Computed values

We ran GGA-PBEsol on perovskite SrTiO3 with 2 Bi for Sr and 2 Sc for Ti in 8 formula units (one quasi-random cell, stress-free) (remark: not checked against measurements) and found that its energy relative to 0.75 perovskite SrTiO3 + 0.25 perovskite BiScO3 is 79.1 meV per formula unit.